Simulation summary

compound	space group	functional	min. optical phonon freq. at Γ (imag. as negative) [cm-1]
Ga2CoNi	No. 123	HSE	137.3